amorphous In2O3, In atom (bonded to 5 O; 2.90 Å from the defect) at interstitial H (charge +1; as a hydroxyl; nearest metals In at 2.7 Å, In at 2.7 Å, In at 2.7 Å, In at 2.8 Å and In at 2.9 Å) / r2SCAN (remark: such values missed their lab check, which had only other elements; a learned potential made the glass) / ¹¹⁵In quadrupolar coupling constant C_Q -88 MHz / quadrupole asymmetry parameter η 0.32
interstitial fluorine in low-density amorphous InGaZnO4 (4.75 g/cm³), site where it relaxes to a fluoride ion in charge state -1, F coordinated to two In atoms at 2.09 and 2.26 Å, E_F at the CBM, relative to ½F2 / r2SCAN (remark: a learned potential made the glass; not checked against measurements; one site in one model) / formation energy at charge -1 -3.59 eV
monoclinic hafnia (space group No. 14), molybdenum interstitial (Mo_i) / r2SCAN with HSE06 band edges (remark: a lower state may be missing; a further charge may be stable) / lowest value of q among the stable charge states 0.00 e
Ru(0001), with a quarter layer of O in hcp hollows (2×2), surface Ru atom (bonded to O and 9 Ru, and to C of the adsorbate; 1.0 Å below the adsorbate-free surface's top heavy atom) beside intact adsorbed AlMe3, coverage 0.99 per nm² / r2SCAN on r2SCAN+rVV10 geometries (remark: partly dissociated, with a bond stretched by over 18%; at best metastable, as a reacted form is lower) / initial-state Bader charge of Ru (no core hole) 0.18 e / Bader charge of Ru with the core hole (hole charge included) -0.12 e
Al(OiPr)3 adsorbed on α-cristobalite SiO2(101) with 4.9 single silanols per nm², adsorbed without dissociation, 0.61/nm² / HSE06-D3//r2SCAN+rVV10 (remark: the same calculation in r2SCAN+rVV10 missed its lab check; counts from the monomer, though the vapour can be largely dimers) / E_ad (negative values indicate attraction to the surface) -2.18 eV
SiH3I adsorbed on Si-terminated ZrSi2(021) (axes c < a < b) / rev-vdW-DF2 (remark: this method missed its lab check) / adsorption energy, with more negative values meaning stronger binding -0.58 eV / formation energy E_f with respect to gaseous SiH4, HI and H2 -1.23 eV
first transition state in the aqueous cleavage of the Si-O bond of Si(OH)-O at a corner of the cage Si4O6, whose other corners bear H (a cluster model of SiO2) by HF, 3 further explicit waters, etchant at 1 mol/L, associative path; at this point: Si-F forms / ωB97M-V/SMD//B3LYP-D4 / Si(central)–O(leaving) Wiberg index 0.68 / central Si atomic charge (IAO) 1.91 e / partial charge on the leaving oxygen from intrinsic atomic orbital analysis -1.01 e / Wiberg bond order (WBO) of the forming silicon–fluorine bond 0.17
Ge (Fd-3m) with Tl on 3.12% of the Ge sites (1.4×10²¹ cm⁻³), periodic array of neutral dopants, at the undoped r2SCAN lattice, site symmetry -43m / r2SCAN (remark: not checked against measurements) / mean NN distance d_NN of Tl 2.587 angstrom / Tl off-centering distance 0.00 angstrom / mean nearest-neighbour distance at the substitution site in the pristine host 2.458 angstrom